First-principles data

Ni2Si(0 1 0) slab in #59, 7.5 Å film
functional: GGA-PBEsol
specific surface energy: 2.19 J m-2